First-principles data

Formula  Space group  Case  Method  Remark  Substitution energy [eV]
VPtSe4  -  W-on-vanadium substitution in a sheet, substitution level 1/6  r2SCAN  -  1.84
clinopyroxene CoGeO3  -  Ga-on-Ge substitution, substitution level 1/8  HSE06  doubtful: it includes the strain energy of another functional's geometry  0.80
Ag3Te  Pm-3m  Au substituting for Ag, 1 in 24  r²SCAN+SOC  doubtful: it includes the strain energy of another functional's geometry  0.18
Pt3Al  P4/mbm  Ga-on-Pt substitution (site 2 of 3), substitution level 1/24  r²SCAN+D3(BJ)-ATM  -  -0.73
Mo7RuN8  P3m1  F-on-N substitution (site 4 of 4), substitution level 1/16  PBEsol  -  0.89
Fe4GaAl5  P4/mmm  Zn-on-Ga substitution, substitution level 1/4  PET-OMat-S (machine-learned potential)  -  -0.18
RuAl2  I4/mmm  Ag-on-Al substitution, substitution level 1/18  SCAN  doubtful: it includes the strain energy of another functional's geometry  1.91
In4PAs2Sb  P-4m2  Se-on-P substitution, substitution level 1/4  r2SCAN  -  -0.07
CoNiCu3Al5  P4mm  Ga substituting for Al (site 5 of 5), 1 in 20  r²SCAN+rVV10  doubtful: it includes the strain energy of another functional's geometry  0.55
LiHg2AlSe4  I-4  Ag-on-Hg substitution (site 1 of 2), substitution level 1/10  PBEsol  doubtful  1.05
MgSnN2  Pna21  vanadium-on-Sn substitution, substitution level 1/8  MS2  doubtful: it includes the strain energy of another functional's geometry  -1.55
Mg4IrPtSn2  P-6m2  Ni substituting for Ir, 1 in 4  LDA  doubtful: it includes the strain energy of another functional's geometry  0.84
rock-salt GaTe  Fm-3m  Fe-on-Ga substitution, substitution level 1/27  PBEsol  doubtful  -0.06
full-Heusler FeCo2Ge  -  Ag-on-Fe substitution, substitution level 1/8  r2SCAN  -  2.06
Cu3AsS4  P-43m  Sc-on-Cu substitution, substitution level 1/12  LDA  doubtful: it includes the strain energy of another functional's geometry  -2.70
Rh2O3(II)-type Al2O3  -  Ir-on-Al substitution, substitution level 1/16  r²SCAN+D3(BJ)  doubtful: it includes the strain energy of another functional's geometry  7.53
TaReS4  P-1  Cl-on-S substitution (site 3 of 4), substitution level 1/24  SevenNet-l3i5 (machine-learned potential)  doubtful: it includes the strain energy of another functional's geometry  -0.28
Ru3PtAl4  Pmmm  Ge substituting for Al (next to 6 Al, 2 Pt and 6 Ru), 1 in 16  r²SCAN+D3(BJ)-ATM+SOC  doubtful: it includes the strain energy of another functional's geometry  0.84
Zr2TaSe6  P-1  Sb substituting for Se (next to 2 Ta and 1 Zr), 1 in 24  SOGGA11  doubtful: it includes the strain energy of another functional's geometry  1.88
AgCu7  Cmmm  Au substituting for Ag, 1 in 4  r²SCAN+D3(BJ)-ATM  doubtful: it includes the strain energy of another functional's geometry  -0.54
CsZn4As3  P4/mmm  Ra substituting for Cs, 1 in 4  r²SCAN+SOC  doubtful: it includes the strain energy of another functional's geometry  -0.45
TiTaGe  I4/mmm  Nb-on-Ta substitution, substitution level 1/10  PBEsol  -  -0.18
BaZrAs2O8  P-3  Ti-on-As substitution, substitution level 1/6  r2SCAN  -  -2.74
TiSe2  C2/m  Ta substituting for Ti, 1 in 12  rev-vdW-DF2  doubtful: it includes the strain energy of another functional's geometry  0.90